DFT results

Co4Ni3Pd (No. 10)
functional: OFR2
remark: doubtful: it includes the strain energy of another functional's geometry
E_form: 0.05 eV/atom

tungsten(IV) sulfide, free-standing 2D crystal, -1% in-plane biaxial strain
functional: r²SCAN
ionization potential: 5.86 eV

HOScSe (No. 36)
functional: rev-vdW-DF2
E_form: -1.88 eV/atom

Zr7Mn2 (C2/m)
functional: PET-OMat-S (machine-learned potential)
remark: without LO-TO splitting
highest optical phonon frequency at Γ: 210 cm⁻¹